Simulation summary

compound, method, transition-state Mo–C bond length for the bond being broken [Å], "ν_imag of the transition state (magnitude, slab frozen) [cm⁻¹]", "q_ads(TS), net Bader charge [e]", ZPE(TS) − ZPE(reactant state) [eV]
decomposition of adsorbed MoO2(CH3)Br to adsorbed MoO2Br and adsorbed CH3 on the Mo(110) surface, rev-vdW-DF2, 2.99, 133, -2.38, -0.06